DFT results

1. bare TiN(100) versus amorphous SiO2 with 4.1 OH per nm², initial uptake of tricarbonyl(cycloheptatriene)molybdenum after the inhibitor butylphosphonic acid (100 Pa; a full layer wherever it stays), precursor at 10 Pa: transition-state theory on optB88-vdW//r2SCAN+rVV10 (no better than guessing on published processes) (remark: r2SCAN+rVV10 missed its lab check on sticking probabilities; first steps on ideal surfaces, not a film's selectivity; one patch of a glass that a learned potential made; the slab has a lower form; this approach missed its lab check on selectivity; uptake on SiO2 is rough; uptake on TiN(100) is rough) log10 of the uptake rate ratio, TiN(100) versus SiO2, 150 °C -92.2, log10 of the uptake rate ratio, TiN(100) versus SiO2, 250 °C -75.3, log10 of the uptake rate ratio, TiN(100) versus SiO2, 350 °C -63.7